| Formula | Symmetry | System | Method | Remark | Result |
|---|---|---|---|---|---|
| clean β-Si3N4(10-10) slab | - | Al atom (in AlCl; bonded to Cl, and to 3 N of the surface) of reacted AlCl3 (split into AlCl (on N) and 2 × Cl (on Si)), coverage 0.76 per nm² | PBEsol ΔSCF on r2SCAN+rVV10 geometries | not checked against measurements; other products may be lower | Al 2p3/2 XPS peak shift in binding energy, referenced to Al with 3 bonded Cl neighbours in AlCl3 vapour -2.34 eV |
| In-Ga-Zn oxide (amorphous, 2:1:2 metal atomic ratio) | - | In atom (bonded to 6 O; 3.55 Å from the defect) at interstitial H (charge -1; as H on metal; nearest metals Zn at 1.6 Å, In at 1.9 Å, Ga at 3.4 Å, Zn at 3.5 Å and Zn at 3.5 Å) | r²SCAN | not checked against measurements; a learned potential made the glass; usually not the lowest form at this charge; without the cell's charged background, about 0.2 eV higher per unit of positive charge; with the core hole its sign may differ | In 1s binding energy shift in the initial-state approximation, relative to the In mean in the pristine film -0.30 eV; ΔE_B(In 1s, initial state) with respect to the same site in the defect-free cell -0.58 eV |
| CH4 on fluorine-treated anatase TiO2(001), terminal F density 4.7 nm⁻² | - | coverage 0.78 per nm², intact | r2SCAN+rVV10 | the real surface's reconstruction is left out | net atoms-in-molecules (Bader) charge on the adsorbate 0.01 e; vacuum level shift ΔE_vac due to adsorption -0.08 eV |
| cubic boron nitride | - | H-O pair (H_i–O_N), charge +1, spin 1/2, about C3v symmetry, nucleus: N with 4 B at 1.54 to 1.57 Å, 4.54 Å from the atom with the most spin, mean of 3 alike | r2SCAN on HSE06 geometries | this charge is never the stable one; in a test radical the isotropic part was over 25% off the all-electron value | isotropic part of the nitrogen-14 hyperfine tensor 3.98 MHz; ¹⁴N anisotropic hyperfine constant b (A∥ = a + 2b) 0.52 MHz |
| ferrite (iron) | - | substitutional Cr (CrFe) | GGA-PBEsol | - | solute local moment -1.1 μ_B; difference in total spin moment between the defective and perfect supercells, M(defect) − M(perfect) -2.6 μ_B |
| NiI2 on Al-terminated NiAl(100) | - | - | optB88-vdW//rev-vdW-DF2 | the same calculation in rev-vdW-DF2 missed its lab check | E_ads (negative if bound) -5.47 eV; formation energy referenced to solid Ni and gas-phase HI and H2 -4.73 eV |
| the gas-phase dissociation Cu(OH)(iPr-amd)⁺ → Cu(OH) + iPr-amd⁺ (rearranged) | - | iPr-amd: N,N'-diisopropylacetamidinato | ωB97M-V//ωB97X-D3(BJ) | not checked against measurements | 0 K dissociation energy 0.98 eV |
| YAG (YAG) | - | Fe substitutional on Al (FeAl), on the 24d site with 4 O neighbours at a mean 1.77 Å | HSE | - | shortest Fe–O bond length, q = -1 1.95 Å; off-centre displacement of the Fe atom at charge -1 0.00 Å |
| hexagonal hafnium diboride (HfB2) | P6/mmm, No. 191 | Cl hopping between interstitial positions, in the fastest direction, along [001], under 1 bar of Cl2, as if the solution stayed dilute and no compound formed | r2SCAN+rVV10 + harmonic transition-state theory on rescaled r2SCAN geometries and vibrations | not checked against measurements | log10 P (permeability in atoms/m/s, T = 100 °C) -162.3; log10 P (permeability in atoms/m/s, T = 400 °C) -82.0; log10 P (permeability in atoms/m/s, T = 800 °C) -44.8 |
| freestanding GaN thin film with (0001) orientation and 7 cation layers derived from the wurtzite structure (P63mc) | - | 2×2 cell, with 3 × (OH⁻ added on the positive face and H⁺ added on the negative face), doped with 1 Al for Ga per 35 Å² cell, dopants in the middle layers | r2SCAN+rVV10 | not checked against measurements; sensitive to the arrangement of H; its sign can depend on which middle layer the dopants took | change in E_vac(positive polar face) − E_vac(negative polar face) due to doping 0.05 eV |
| HfF4(100) plus one HfF4 unit | - | reaction Hf* + 4 F* + 4 SiI4(g) → HfI4(g) + 4 SiFI3(g) at the added Hf atom (originally bonded to 6 F), 1.52 nm² cell | rev-vdW-DF2//r2SCAN+rVV10 | r2SCAN+rVV10 missed its lab check on which materials etch | overall ΔE per removed atom 0.81 eV |
| Ir(111), with a quarter layer of O in fcc hollows (2×2) | - | C atom (bonded to H and 2 C, and to O of the surface) of intact adsorbed CpH, coverage 0.98 per nm² | r2SCAN ΔSCF on r2SCAN+rVV10 geometries | its lab check passed, but had no case like this; a bond of the surface opens | C 1s core-level binding energy (CLBE, Fermi-level reference, aligned to one measured peak) 285.33 eV |